First-principles data

[r²SCAN] ScTaN2 (#194), (10-11) facet: E_vac − E_F = 3.5 eV
[GGA-PBEsol] Hf5OsGe3 (#193), (10-10) facet: E_vac − E_F = 4.2 eV
[r²SCAN] TiMoC2 (#141), (100) facet: E_vac − E_F = 3.9 eV
[r2SCAN+D4] Hf2Al4C5 (R-3m), (0001) surface: E_vac − E_F = 4.1 eV
[r²SCAN] alpha-WB (#141), (112) facet: E_vac − E_F = 4.8 eV
[r²SCAN] Li2MgGa4 (#194), (11-20) facet: E_vac − E_F = 4.1 eV
[r2SCAN+rVV10] NdBiTe (#129), (001) facet: E_vac − E_F = 5.4 eV
[r²SCAN] Ge2Te3 (#166), (01-18) facet: E_vac − E_F = 4.9 eV
[r²SCAN] Nb6IrAl (#200), (210) facet: E_vac − E_F = 4.1 eV
[r2SCAN+rVV10] Li4CuZnGe2 (P-4m2), (112) surface: E_vac − E_F = 3.3 eV
[r²SCAN] MnFeGe2 (#4), (10-2) facet: E_vac − E_F = 4.4 eV
[r2SCAN+rVV10] LiScAu (#63), (100) facet: E_vac − E_F = 3.6 eV
[r²SCAN] Ta5Nb2 (#191), (10-11) facet: E_vac − E_F = 4.0 eV
[r²SCAN] LuCu2Zn2P3 (#166), (10-14) facet: E_vac − E_F = 3.8 eV
[r²SCAN] Hf2Zr2CuAu (#65), (131) facet: E_vac − E_F = 4.0 eV
[GGA-PBEsol] Ca3YO4 (#139), (100) facet: E_vac − E_F = 2.8 eV
[r2SCAN+rVV10] KAu11Ga20 (P-3m1), (0001) surface: E_vac − E_F = 1.6 eV
[r²SCAN] ZnSb2 (#141), (103) facet: E_vac − E_F = 4.8 eV
[r²SCAN] ScV2MoC3H (#12), (100) facet: E_vac − E_F = 3.6 eV
[r²SCAN] ScOs2Ga (#225), (211) facet: E_vac − E_F = 4.0 eV
[r²SCAN] Nb8InSb (#166), (11-20) facet: E_vac − E_F = 4.1 eV
[r2SCAN+rVV10] Mo2Tc (#139), (105) facet: E_vac − E_F = 4.4 eV
[GGA-PBEsol] Cu3Pt6SiB3S14 (P2221), (130) surface: E_vac − E_F = 5.6 eV
[r²SCAN] YMg3Rh (#11), (012) facet: E_vac − E_F = 3.4 eV